At the r²SCAN level, pyrochlore Pt2Tl2O7 shows a frequency of the highest polar LO mode of 679 1/cm.
According to r2SCAN+rVV10, K2AgCaBr5 (Cmc21) has a square root of the per-axis mean-square displacement (MSD) of K at 298 K of 0.180 angstrom, a square root of the per-axis mean-square displacement (MSD) of Ag at 298 K of 0.280 angstrom, a square root of the per-axis mean-square displacement (MSD) of Ca at 298 K of 0.141 angstrom and a square root of the per-axis mean-square displacement (MSD) of Br at 298 K of 0.161 angstrom.